1. an extra Mg atom in amorphous SiOₓ with x = 1.5, charge +2, Fermi level at mid-gap, mean over cells' lowest sites: r²SCAN+rVV10 on r²SCAN geometries (remark: not checked against measurements; the glass is a bond-switching model; the glass settled further in some cells) incorporation energy with respect to bulk Mg 1.47 eV, solution energy referenced to the isolated Mg atom -0.35 eV
2. TiB2 in P6/mmm, Cu on B's site, rich limits set by the pure elements or spontaneous vacancies, ignoring other compounds: optB86b-vdW on r²SCAN geometries (remark: not checked against measurements; may not be converged with the cell's size) E$_{sol}$(Cu), Ti-rich, μ_Cu = E$_{bulk}$(Cu) 1.97 eV, E$_{sol}$(Cu), B-rich, μ_Cu = E$_{bulk}$(Cu) 3.61 eV
3. molybdenum carbide Mo$_2$C in Pbcn, substitutional Co on the C site, chemical potentials bounded by the elemental phases or spontaneous vacancy formation, competing compounds not considered: PBEsol on r²SCAN geometries (remark: not checked against measurements) E$_{sol}$(Co), Mo-rich, μ_Co = E$_{bulk}$(Co) 3.41 eV, E$_{sol}$(Co), C-rich, μ_Co = E$_{bulk}$(Co) 4.01 eV
4. vitreous SiO$_2$, one Ne atom, at the minimum-energy site of one simulation cell, centre 2.82 Å from the closest atom of the guest-free glass, closest contact Ne···O = 2.84 Å: r²SCAN+rVV10 (remark: not checked against measurements; a learned potential made the glass) gas insertion energy E$_{ins}$ (w.r.t. the free gas, negative for binding) -0.14 eV, ZPE correction to the solution energy 0.01 eV
5. ruthenium silicide RuSi in Pm$\bar{3}$m, one H atom captured by the Ru monovacancy, H with 1 Ru and 4 Si neighbors, including Ru vacancy formation, chemical potentials from gaseous H$_2$ for H and the pure element for Ru: r²SCAN+rVV10 on rescaled r²SCAN geometries (remark: not checked against measurements) solution energy without ZPE correction 2.93 eV, energy of dissolution (r2SCAN ZPVE included) 2.99 eV
6. NiAl intermetallic in Pm$\bar{3}$m, one N atom captured by the Al monovacancy, N with 2 Ni and 3 Al neighbors, one Ni having left its site to become an antisite on the Al sublattice, including vacancy formation, N and Al chemical potentials from gaseous N$_2$ and pure Al: r²SCAN+rVV10 on rescaled r²SCAN geometries (remark: not checked against measurements) solution energy without ZPE correction 2.55 eV, energy of dissolution (r2SCAN ZPVE included) 2.58 eV
7. Ni$_3$Al intermetallic in Pm$\bar{3}$m, one F atom captured by the Al monovacancy, 1 Al and 2 Ni around F, one Ni hop giving V_Ni + Ni_Al, vacancy E$_f$ included, relative to F in F$_2$(g) and removed Al in its elemental phase: PBEsol on rescaled r²SCAN geometries (remark: not checked against measurements; run without spin, though r2SCAN would give the crystal moments) solution energy without ZPE correction 2.32 eV, energy of dissolution (r2SCAN ZPVE included) 2.32 eV
8. extra molybdenum atom in a borosilicate glass with four B to 15 Si atoms, total charge +3, E$_F$ halfway between the band edges, sample mean over cells with the metal at each cell's lowest-energy site: HSE06 on r²SCAN geometries (remark: not checked against measurements; the glass is a bond-switching model) solution energy referenced to the isolated Mo atom 2.70 eV
9. RuAl intermetallic in Pm$\bar{3}$m, Cl at an interstitial site, ground-state configuration, Cl adjacent to 2 Al and 4 Ru, Cl$_2$ gas as the Cl reservoir: PBEsol on rescaled r²SCAN geometries (remark: not checked against measurements) solution energy without ZPE correction 4.43 eV, energy of dissolution (r2SCAN ZPVE included) 4.48 eV
10. non-crystalline silicon oxycarbide containing 9 atom % C but no H (simulation cell Si$_{42}$C$_{10}$O$_{64}$), one triplet O2 molecule, guest in the most stable position of one cell, its centre 3.04 Å from the nearest atom of the empty glass, nearest guest–host pair O–O at 3.04 Å: r²SCAN on r²SCAN+rVV10 geometries (remark: not checked against measurements; the glass is a bond-switching model; the search can miss sites where the gas takes an electron or reacts) gas insertion energy E$_{ins}$ (w.r.t. the free gas, negative for binding) -0.10 eV
11. Si$_{32}$C$_{16}$O$_{48}$H$_{32}$ model of organosilicate glass (SiCOH) in which one bridge in four is CH$_2$, one Kr atom, at the minimum-energy site of one simulation cell, centre 2.96 Å from the closest atom of the guest-free glass, closest contact Kr···H = 3.00 Å: r²SCAN on r²SCAN+rVV10 geometries (remark: not checked against measurements; the glass is a bond-switching model) gas insertion energy E$_{ins}$ (w.r.t. the free gas, negative for binding) -0.07 eV
12. Cu in Fm$\bar{3}$m, vacancy-trapped phosphorus, vacancy creation plus P insertion beside 12 Cu, PH$_3$ dissociating to supply P and give off H$_2$: PBEsol on rescaled r²SCAN geometries (remark: not checked against measurements) solution energy without ZPE correction -0.10 eV, energy of dissolution (r2SCAN ZPVE included) -0.30 eV
13. amorphous fluorinated silicon oxide (SiOF) with 7 at.% fluorine (simulation cell Si$_{36}$F$_8$O$_{68}$), one Cl2 molecule, at the minimum-energy site of one simulation cell, centre 3.03 Å from the closest atom of the guest-free glass, closest contact Cl···O = 2.97 Å: PBE0-D3(BJ) on r²SCAN+rVV10 geometries (remark: not checked against measurements; the glass is a bond-switching model) gas insertion energy E$_{ins}$ (w.r.t. the free gas, negative for binding) -0.40 eV
14. cobalt silicide CoSi in P2$_1$3, one O atom captured by the Si monovacancy, vacancy creation plus O insertion beside 1 Si and 3 Co, H$_2$O dissociating to supply O and give off H$_2$, removed Si at the pure element's chemical potential: RPBE on rescaled r²SCAN geometries (remark: not checked against measurements) solution energy without ZPE correction 4.46 eV, energy of dissolution (r2SCAN ZPVE included) 4.26 eV
15. titanium nitride TiN in Fm$\bar{3}$m, one S atom captured by the N monovacancy, S coordinated by 6 Ti, vacancy formation energy included, S from H$_2$S releasing H$_2$, removed N referenced to elemental N: r2SCAN meta-GGA (remark: not checked against measurements) solution energy without ZPE correction 3.57 eV, heat of solution with zero-point correction 3.51 eV
16. Ga_i in a-SiN:H ([H] = 20 at.%), total charge +3, E$_F$ halfway between the band edges, sample mean over cells with the metal at each cell's lowest-energy site: DD-PBE0 on r²SCAN geometries (remark: not checked against measurements; the glass is a bond-switching model; the glass settled further in some cells; the guest binds to a flaw of the glass in some cells) solution energy referenced to the isolated Ga atom 1.60 eV